First-principles data

Crystal; Symmetry; Case; Functional; Remark; Result
ordered In0.5Ga0.5S; -; 2D sheet; HSE06; doubtful; E_vac − E_CBM 4.1 eV
rhombohedral Nb1 S1 Te1; R3m; -; PBE+D3(BJ); -; formation energy per atom -0.8 eV per atom
orthorhombic N4 Nb2 Ta1 V1; Pmm2; 1 + 1 superlattice; SCAN; doubtful: it includes the strain energy of another functional's geometry; formation energy per atom -1.2 eV per atom
FeW; P4/mmm; 3 + 3 superlattice; RPBE; -; "average DOS within approximately ±0.4 eV of the Fermi level 0.735 states/eV per atom; near-E_F spin polarization -9.60 %; largest atomic spin magnetic moment 2.566 Bohr magnetons"
monoclinic Ba2 Br1 Cl1 F2; P2_1/m; 2 + 2 superlattice; PBEsol; -; computed band gap E_g 4.8 eV
rhombohedral ordered AlP0.5As0.5; R3m; -; GFN1-xTB (tight binding); -; "VRH shear modulus G 33.58 GPa; aggregate Young's modulus Y (VRH) 86.63 GPa; second-order elastic constant C11 121.9 GPa; second-order elastic constant C12 47.33 GPa; second-order elastic constant C13 38.14 GPa; second-order elastic constant C33 127.7 GPa"
cubic Al1 Ir1 Mo6; Pm-3; 1 + 1 superlattice; PET-MAD-S 1.6 (machine-learned potential); -; formation energy per atom -0.2 eV per atom
PtAu4; R-3m; -; LAK; -; average DOS within approximately ±0.4 eV of the Fermi level 0.326 states/eV per atom